Calculations on an O vacancy near the interface of amorphous ZrO2 on amorphous SiO2 (1.4 Å into the amorphous SiO2 from interface 2, at a site bonded to 2 Si + 1 Zr) with r2SCAN (remark: one site in one model; shallow levels aren't counted) yield a stable charge with the Fermi level at the VBM of amorphous ZrO2 of 2 e and a stable charge with the Fermi level at the CBM of amorphous ZrO2 of 0.00 e.